r2SCAN gives tetragonal Ta2RuPdSn2 (I-42d, #122) a formation energy of -0.30 eV per atom.

r2SCAN gives CuAuZn2 (P4/mmm) a nearest neighbours (Au–Zn) of 2.68 Å and a nearest neighbours (Cu–Zn) of 2.68 Å.

r2SCAN+rVV10 gives triclinic Rb2AgPS4 (P-1, #2) a shear modulus of 10.0 GPa, a Young's modulus of 26.0 GPa, a Poisson ratio of 0.31, a density of 3.41 g/cm³, a hydrostatic bulk modulus of 21.6 GPa and a universal anisotropy index of 1.5.

r2SCAN predicts that rhombohedral ordered Mg0.25Zn0.75Rh (R-3m, #166) has a formation energy of -0.45 eV per atom.